{"compound": "BaB₂O₄", "space_group": "R3c", "method": "r2SCAN, of the electrons alone, at long wavelengths", "refractive index": 1.640, "birefringence": 0.117, "measured": "refractive index = 1.67 (single crystal), size of the birefringence = 0.12 (β, single crystal, at 532 nm)"}
{"compound": "Ra₂SrCl₆", "space_group": "P6̄", "method": "PBE0", "band gap by PBE0 [eV]": 6.77}